Relaxed structures from a DFT study of interstitial H in amorphous In-Ge oxide (In:Ge = 5:1)

They can include metastable forms and reference structures, such as a clean host or a free molecule. Learned potentials proposed many of the starting structures, and made any amorphous part.

A periodic cell (Ge10HIn50O95, charge -1), relaxed in r2SCAN:
156
Lattice="12.8137 0 0 0 12.8137 0 0 0 12.8137" pbc="T T T"
O 12.356 5.482 0.119
O 9.623 8.806 0.298
O 4.471 3.109 0.64
In 11.156 0.701 0.722
O 4.827 6.413 0.695
O 6.363 8.518 0.672
In 3.334 10.821 0.676
O 8.248 6.264 0.824
O 1.944 6.877 0.864
O 12.142 2.606 1.088
In 12.605 10.652 1.055
O 0.215 12.735 1.144
In 1.251 4.869 1.248
In 4.499 1.14 1.387
O 12.787 8.632 1.351
O 10.632 11.357 1.38
In 8.039 2.199 1.794
O 9.414 3.893 1.779
In 8.25 8.255 1.779
O 2.456 1.271 1.857
O 6.748 4.133 1.886
Ge 5.198 7.784 1.919
O 8.169 10.428 1.866
O 3.914 8.995 2.012
O 4.544 11.827 1.993
In 4.701 4.565 2.11
O 1.756 10.614 2.093
Ge 8.2 5.095 2.158
O 6.436 0.86 2.324
O 9.899 1.286 2.389
In 6.601 11.58 2.387
In 1.86 8.376 2.492
O 2.693 4.378 2.674
In 11.209 3.195 2.777
O 12.765 4.696 3.024
O 6.602 7.646 3.035
In 1.253 12.624 3
O 4.26 6.578 3.101
In 9.779 10.832 3.232
O 4.625 2.404 3.361
In 2.472 2.564 3.587
O 9.193 8.738 3.634
O 12.325 11.558 3.587
O 8.464 5.81 3.675
O 0.55 1.704 3.938
O 7.596 2.372 4.014
O 8.44 12.229 4.036
O 0.791 7.299 4.078
O 6.084 10.376 4.122
Ge 5.985 1.648 4.216
In 3.991 10.828 4.205
Ge 12.795 5.745 4.436
O 2.825 12.547 4.403
O 11.129 6.246 4.644
O 2.727 9.108 4.637
In 9.269 1.291 4.728
O 10.373 3.114 4.653
O 5.552 4.869 4.694
Ge 4.663 6.389 4.784
In 7.319 8.402 4.873
O 5.531 0.08 4.958
O 10.575 10.363 5.171
In 9.503 5 5.278
In 10.367 8.168 5.304
Ge 11.967 11.402 5.272
O 5.463 7.713 5.626
O 2.662 2.558 5.723
In 7.182 11.611 5.689
O 3.235 6.295 5.761
In 0.958 8.563 5.805
O 11.479 0.184 5.909
O 5.777 2.33 5.945
O 0.622 4.912 5.856
In 0.471 1.709 5.986
O 8.708 7.082 6.005
O 0.493 10.678 6.137
Ge 6.127 4.027 6.167
In 3.596 0.482 6.273
O 7.974 9.765 6.291
O 7.783 4.44 6.512
O 4.05 10.807 6.462
O 8.353 0.5 6.579
In 2.839 4.444 6.598
O 11.918 8.233 6.61
In 3.815 8.657 6.563
H 9.903 2.28 6.792
O 1.664 0.393 7.083
O 10.347 5.012 7.309
O 4.968 4.535 7.387
O 12.436 2.584 7.584
O 2.041 8.186 7.564
In 10.271 0.423 7.709
O 6.721 11.591 7.821
In 12.442 4.651 7.906
In 8.698 6.541 8.031
In 0.919 11.536 8.017
In 6.663 0.881 8.137
In 9.123 3.365 8.075
O 4.523 0.437 8.214
O 1.97 4.691 8.399
In 8.381 10.098 8.358
O 4.615 8.886 8.493
In 4.782 11.025 8.463
O 6.556 6.662 8.598
O 9.608 8.306 8.637
O 9.918 11.421 8.59
O 7.135 2.786 8.678
In 11.683 8.272 8.73
O 12.626 6.484 8.785
O 12.205 12.733 8.925
In 1.819 6.748 9.132
O 12.699 10.043 9.174
O 10.028 1.812 9.274
In 6.106 4.601 9.257
O 8.528 4.941 9.344
O 2.547 11.272 9.342
Ge 5.893 8.088 9.404
In 12.806 1.798 9.558
O 7.021 9.347 9.7
O 0.014 3.848 10.008
O 7.378 0.415 10.212
O 2.067 1.735 10.235
O 4.625 3.471 10.259
In 11.214 11.387 10.307
In 3.436 0.215 10.366
In 2.481 3.821 10.443
O 5.056 11.594 10.498
O 2.889 5.844 10.685
In 1.493 10.046 10.752
O 5.149 7.496 10.871
O 1.29 7.955 10.872
O 9.507 10.09 10.883
O 11.247 7.789 10.975
In 9.022 1.595 11.058
O 8.452 7.152 11.116
O 6.768 4.872 11.422
In 8.879 5.088 11.414
Ge 9.671 8.396 11.394
Ge 6.278 12.515 11.38
O 12.346 1.426 11.612
O 10.025 3.471 11.616
O 12.611 10.749 11.772
In 5.801 3.018 11.924
O 10.005 12.708 11.882
O 5.1 0.916 11.981
In 12.099 3.629 11.977
In 3.262 7.355 12.047
O 3.081 9.464 12.028
O 2.598 12.435 12.238
In 6.554 6.826 12.251
O 7.639 2.143 12.538
O 1.582 3.468 12.456
In 12.77 7.43 12.457
In 1.366 1.315 12.748
O 7.048 11.756 12.727
In 9.022 10.981 12.794

A periodic cell (Ge10HIn50O95, charge -1), relaxed in HSE06:
156
Lattice="12.8137 0 0 0 12.8137 0 0 0 12.8137" pbc="T T T"
O 12.371 5.463 0.099
O 9.59 8.828 0.331
O 4.5 3.106 0.627
In 3.283 10.822 0.646
In 11.159 0.709 0.738
O 4.826 6.418 0.699
O 6.34 8.521 0.688
O 8.195 6.318 0.894
O 1.938 6.865 0.857
O 12.135 2.622 1.076
In 12.599 10.662 1.051
In 1.244 4.856 1.231
O 0.206 12.743 1.169
O 12.796 8.641 1.324
In 4.497 1.154 1.373
O 10.635 11.348 1.411
In 8.021 2.207 1.793
O 9.371 3.933 1.765
In 8.211 8.298 1.801
O 4.535 11.869 1.836
O 2.458 1.274 1.868
O 6.727 4.143 1.907
Ge 5.179 7.789 1.924
O 8.153 10.48 1.885
O 3.877 8.971 1.988
In 4.686 4.578 2.072
O 1.738 10.613 2.072
Ge 8.161 5.118 2.182
O 6.434 0.841 2.347
O 9.883 1.328 2.324
In 6.515 11.553 2.308
In 1.84 8.375 2.477
O 2.692 4.361 2.637
In 11.15 3.245 2.718
O 12.758 4.694 3.016
In 1.298 12.613 3.012
O 4.277 6.562 3.099
O 6.569 7.706 3.059
In 9.758 10.847 3.251
O 4.615 2.379 3.35
In 2.481 2.578 3.589
O 9.169 8.75 3.642
O 12.389 11.581 3.621
O 8.431 5.798 3.709
O 0.62 1.672 3.975
O 7.585 2.366 4.005
O 0.779 7.301 4.07
O 6.056 10.439 4.092
O 8.541 12.272 4.127
Ge 5.98 1.638 4.201
Ge 12.792 5.745 4.424
In 3.988 10.784 4.35
O 2.873 12.516 4.426
O 10.358 3.129 4.605
O 11.123 6.237 4.62
O 5.566 4.878 4.702
O 2.725 9.074 4.663
In 9.246 1.344 4.785
Ge 4.683 6.386 4.777
In 7.333 8.385 4.896
O 5.544 0.099 5
O 10.632 10.324 5.125
In 9.507 4.999 5.277
In 10.389 8.153 5.27
Ge 11.997 11.385 5.282
O 5.472 7.704 5.628
O 2.686 2.59 5.728
In 7.193 11.638 5.677
O 3.263 6.287 5.759
In 0.972 8.542 5.818
O 5.751 2.348 5.914
O 0.617 4.939 5.853
O 11.515 0.138 5.971
In 0.474 1.675 5.997
O 8.73 7.098 6.012
Ge 6.124 4.025 6.163
O 0.496 10.649 6.172
In 3.616 0.593 6.264
O 7.964 9.789 6.267
O 7.784 4.426 6.491
O 4.075 10.682 6.505
O 8.339 0.531 6.628
In 2.842 4.463 6.617
O 11.924 8.214 6.592
In 3.822 8.568 6.624
H 9.943 2.276 6.759
O 1.691 0.379 7.065
O 10.338 4.985 7.297
O 4.977 4.544 7.383
O 12.474 2.581 7.583
O 2.036 8.115 7.574
In 10.267 0.4 7.727
O 6.732 11.579 7.817
In 12.428 4.641 7.898
In 9.091 3.346 8.041
In 8.701 6.541 8.021
In 0.912 11.552 8.02
O 4.541 0.417 8.171
In 6.672 0.865 8.151
In 8.378 10.089 8.332
O 1.971 4.695 8.408
In 4.8 11.016 8.448
O 4.62 8.872 8.539
O 7.105 2.793 8.635
O 6.565 6.666 8.623
O 9.608 8.3 8.618
O 9.913 11.405 8.606
In 11.67 8.266 8.707
O 12.588 6.471 8.787
O 12.207 12.739 8.948
O 9.954 1.801 9.248
In 6.116 4.605 9.243
In 1.773 6.721 9.159
O 12.681 10.032 9.165
O 8.519 4.936 9.306
Ge 5.904 8.086 9.436
O 2.512 11.271 9.354
In 0.053 1.796 9.551
O 7.045 9.336 9.69
O 12.811 3.838 9.993
O 2.121 1.762 10.14
O 7.37 0.434 10.216
O 4.649 3.518 10.275
In 11.22 11.366 10.305
In 3.409 0.194 10.367
In 2.513 3.823 10.448
O 5.049 11.617 10.47
O 2.869 5.849 10.699
In 1.465 10.02 10.733
O 5.176 7.496 10.907
O 1.27 7.944 10.874
O 9.533 10.087 10.924
O 11.245 7.797 11.008
In 9.029 1.587 11.068
O 8.484 7.139 11.162
O 6.797 4.874 11.43
In 8.887 5.075 11.35
Ge 9.682 8.4 11.442
Ge 6.268 12.525 11.368
O 12.385 1.438 11.6
O 10.026 3.472 11.601
O 12.618 10.761 11.769
In 5.82 3.018 11.912
O 10.02 12.723 11.904
O 5.104 0.926 11.959
In 12.104 3.619 11.953
In 3.263 7.357 12.05
O 3.052 9.46 12.01
O 2.574 12.47 12.23
In 6.57 6.816 12.281
O 1.597 3.452 12.443
O 7.641 2.143 12.537
In 12.774 7.413 12.461
O 7.056 11.748 12.69
In 1.35 1.32 12.788
In 9.033 11.001 12.811

A periodic cell (Ge10HIn50O95, charge -1), relaxed in r2SCAN:
156
Lattice="12.8137 0 0 0 12.8137 0 0 0 12.8137" pbc="T T T"
O 12.35 5.48 0.043
In 9.053 11.064 0.031
O 9.626 8.903 0.338
In 3.157 10.997 0.483
O 4.482 3.217 0.63
O 4.835 6.525 0.708
O 1.952 6.834 0.722
In 11.141 0.747 0.785
O 6.363 8.647 0.769
O 8.276 6.364 0.919
In 12.54 10.705 1.048
O 12.146 2.624 1.134
O 0.046 8.71 1.069
In 1.231 4.854 1.241
O 0.219 12.754 1.167
In 4.511 1.266 1.395
O 10.609 11.43 1.48
In 8.05 2.274 1.842
O 4.427 11.932 1.752
O 2.459 1.318 1.887
O 6.76 4.229 1.913
In 8.256 8.38 1.851
O 8.185 10.564 1.943
O 9.428 3.982 1.969
Ge 5.182 7.848 1.976
O 3.87 9.046 2.036
In 4.703 4.641 2.124
O 1.8 10.655 2.118
In 6.44 11.569 2.075
O 6.439 0.865 2.345
Ge 8.194 5.19 2.261
In 1.809 8.377 2.253
O 9.89 1.32 2.472
O 2.689 4.382 2.645
In 11.291 3.232 2.876
O 12.684 4.866 2.946
Ge 11.924 6.562 3.031
In 1.179 12.7 3.05
O 4.225 6.612 3.113
O 6.595 7.652 3.055
O 4.675 2.503 3.367
In 9.69 10.958 3.385
In 2.513 2.609 3.63
O 12.292 11.545 3.609
O 0.566 7.614 3.749
O 9.139 8.793 3.724
In 3.723 10.676 3.695
O 8.376 5.862 3.832
O 5.818 10.468 3.788
O 0.56 1.785 3.964
O 7.614 2.431 4.007
Ge 6.008 1.716 4.235
O 2.769 12.39 4.375
O 8.445 12.272 4.452
O 5.536 4.924 4.728
O 11.155 6.319 4.661
O 2.813 9.065 4.748
In 9.286 1.361 4.773
O 10.447 3.128 4.763
Ge 4.459 6.346 4.829
O 5.461 0.211 4.971
In 7.346 7.992 4.953
H 0.378 4.595 5.278
In 9.607 5.023 5.33
In 10.425 8.214 5.317
O 10.555 10.388 5.283
Ge 12.009 11.368 5.312
In 6.714 11.377 5.487
O 2.978 5.979 5.616
O 2.842 2.381 5.723
O 5.339 7.609 5.691
In 0.993 8.373 5.68
O 11.585 0.163 5.942
In 0.516 1.794 6.042
O 5.948 2.398 6.021
O 0.663 4.125 6.08
O 8.837 7.07 6.124
O 0.543 10.596 6.112
In 3.613 0.259 6.245
Ge 6.174 4.127 6.186
O 7.595 9.625 6.235
O 4.488 10.93 6.507
O 7.81 4.562 6.586
O 11.978 8.227 6.61
In 3.876 8.901 6.582
In 2.932 4.218 6.699
O 8.866 1.522 6.874
O 1.681 0.368 7.082
O 10.379 4.851 7.341
O 5.005 4.597 7.423
O 2.116 8.11 7.439
O 7.035 11.92 7.561
O 12.179 2.323 7.677
In 10.56 0.587 7.805
In 6.687 1.108 8.043
In 12.396 4.488 8
In 0.882 11.497 7.978
In 9.06 3.363 8.111
In 8.703 6.599 8.129
In 8.501 10.198 8.076
O 4.609 0.409 8.238
O 2.002 4.591 8.454
In 5.255 11.063 8.508
O 9.955 11.54 8.53
O 9.622 8.408 8.57
O 4.506 8.966 8.578
O 12.668 6.41 8.699
O 6.57 6.774 8.665
In 11.712 8.203 8.695
O 7.111 2.913 8.864
In 1.883 6.713 8.998
O 12.279 12.698 9.045
O 12.625 10.01 9.147
In 6.074 4.726 9.323
O 6.899 9.648 9.326
O 2.442 11.266 9.337
O 10.053 1.946 9.357
O 8.594 5.026 9.407
Ge 5.874 8.224 9.386
In 0.082 1.763 9.642
O 12.779 3.825 10.016
O 2.139 1.817 10.12
In 3.387 0.193 10.177
O 7.348 0.47 10.216
O 4.659 3.517 10.289
In 11.18 11.349 10.282
In 2.555 3.87 10.474
O 3.094 5.917 10.534
O 5.044 11.63 10.533
O 1.298 7.913 10.726
In 1.403 10.02 10.685
O 11.197 7.795 10.93
O 9.465 10.152 10.905
O 5.267 7.76 10.953
In 8.988 1.646 11.081
O 8.429 7.266 11.151
Ge 9.679 8.478 11.44
Ge 6.249 12.604 11.396
O 6.762 4.984 11.472
In 8.879 5.173 11.467
O 12.362 1.463 11.664
O 9.961 3.522 11.753
O 12.563 10.784 11.758
In 5.836 3.072 11.936
O 9.984 12.788 11.947
O 5.101 0.984 12.033
In 12.046 3.623 11.981
In 3.3 7.392 11.958
O 2.942 9.466 12.039
O 2.507 12.559 12.085
In 6.587 6.938 12.332
In 12.799 7.381 12.299
O 1.598 3.501 12.423
O 7.633 2.178 12.596
O 7.032 11.762 12.707
In 1.365 1.381 12.799

A periodic cell (Ge10HIn50O95, charge -1), relaxed in HSE06:
156
Lattice="12.8137 0 0 0 12.8137 0 0 0 12.8137" pbc="T T T"
In 1.353 1.382 0.009
O 12.373 5.458 0.001
In 9.06 11.081 0.047
O 9.588 8.919 0.353
In 3.138 11.016 0.457
O 4.492 3.207 0.635
O 4.818 6.531 0.711
O 1.941 6.833 0.719
In 11.124 0.749 0.839
O 6.331 8.636 0.787
O 8.216 6.411 0.968
O 0.045 8.736 1.008
In 12.538 10.726 1.035
O 12.094 2.631 1.12
In 1.225 4.851 1.222
O 0.207 12.772 1.185
In 4.505 1.259 1.397
O 10.613 11.42 1.517
O 4.426 11.911 1.718
In 8.006 2.287 1.831
O 2.467 1.314 1.893
O 9.367 4.011 1.912
O 6.725 4.245 1.931
In 8.219 8.408 1.867
O 8.172 10.587 1.944
Ge 5.168 7.833 1.994
In 4.673 4.641 2.103
O 3.846 9.011 2.084
O 1.79 10.65 2.068
In 6.429 11.585 2.063
In 1.769 8.392 2.21
O 6.42 0.866 2.325
Ge 8.148 5.212 2.27
O 9.842 1.352 2.461
O 2.672 4.355 2.617
In 11.207 3.335 2.798
O 12.661 4.888 2.898
Ge 11.924 6.598 2.999
O 4.268 6.568 3.126
O 6.574 7.707 3.088
In 1.221 12.691 3.053
O 4.665 2.502 3.378
In 9.665 10.945 3.395
In 2.522 2.613 3.649
O 12.369 11.541 3.618
O 0.579 7.646 3.744
O 9.115 8.802 3.733
In 3.742 10.628 3.693
O 8.369 5.855 3.839
O 5.829 10.52 3.795
O 0.64 1.735 4.011
O 7.59 2.423 3.987
Ge 5.988 1.742 4.265
O 2.808 12.336 4.363
O 8.474 12.282 4.47
O 11.147 6.333 4.627
In 9.277 1.396 4.734
O 10.419 3.17 4.687
O 5.579 4.928 4.761
Ge 4.489 6.324 4.845
O 2.83 9.075 4.8
O 5.473 0.232 4.997
In 7.342 8.021 4.97
O 10.603 10.368 5.229
H 0.386 4.573 5.322
In 9.619 5.04 5.325
In 10.438 8.209 5.291
Ge 12.049 11.352 5.301
In 6.735 11.412 5.489
O 3.01 5.92 5.602
O 2.865 2.377 5.744
O 5.337 7.606 5.702
In 1.007 8.366 5.685
O 11.65 0.116 5.982
O 5.965 2.416 6.026
In 0.556 1.76 6.067
O 0.673 4.104 6.116
O 8.841 7.094 6.117
O 0.544 10.561 6.139
In 3.621 0.214 6.235
Ge 6.197 4.133 6.211
O 7.598 9.657 6.239
O 4.507 10.92 6.536
O 7.83 4.578 6.585
O 11.982 8.205 6.594
In 3.884 8.896 6.608
In 2.953 4.2 6.726
O 8.954 1.543 6.822
O 1.711 0.322 7.078
O 10.39 4.821 7.326
O 5.027 4.6 7.44
O 2.138 8.051 7.433
O 7.04 11.947 7.57
O 12.209 2.291 7.686
In 10.574 0.58 7.798
In 12.388 4.464 8.003
In 0.864 11.486 7.981
In 6.636 1.098 8.106
In 9.058 3.345 8.078
In 8.674 6.605 8.104
In 8.506 10.192 8.075
O 4.595 0.39 8.244
O 2.037 4.592 8.473
In 5.284 11.061 8.51
O 9.95 11.534 8.527
O 9.617 8.393 8.561
O 4.521 8.979 8.592
O 12.658 6.392 8.697
O 6.566 6.788 8.681
In 11.7 8.175 8.669
O 7.101 2.92 8.798
In 1.866 6.691 9.01
O 12.606 9.977 9.139
O 12.276 12.685 9.053
O 10.001 1.924 9.34
In 6.095 4.725 9.324
O 6.907 9.647 9.321
O 8.563 5.027 9.361
Ge 5.875 8.232 9.404
O 2.388 11.255 9.365
In 0.116 1.744 9.643
O 12.769 3.801 9.994
O 2.172 1.825 10.056
In 3.357 0.168 10.159
O 7.326 0.506 10.237
In 11.193 11.301 10.246
O 4.683 3.544 10.307
In 2.579 3.861 10.477
O 5.044 11.655 10.522
O 3.057 5.917 10.566
O 1.284 7.905 10.726
In 1.377 9.993 10.691
O 11.188 7.804 10.947
O 9.489 10.156 10.933
O 5.274 7.76 10.965
In 9 1.65 11.093
O 8.443 7.259 11.183
In 8.871 5.17 11.404
Ge 6.24 12.613 11.407
O 6.773 4.994 11.473
Ge 9.68 8.481 11.47
O 12.391 1.473 11.654
O 9.969 3.549 11.703
O 12.566 10.814 11.745
In 5.837 3.078 11.947
O 9.961 0.017 12.022
In 12.047 3.608 11.953
In 3.293 7.393 11.965
O 2.925 9.463 12.046
O 5.119 0.99 12.062
O 2.515 12.596 12.087
In 12.79 7.364 12.289
O 1.608 3.483 12.417
In 6.582 6.936 12.351
O 7.641 2.222 12.584
O 7.037 11.753 12.691
